crystal; symmetry; method; result
Pt5Ni; P4/mmm, No. 123; AM05; volume 14.2 Å³/atom
Ti2SSeTe2; Imm2, No. 44; hybrid DFT (HSE06); computed band gap 0.23 eV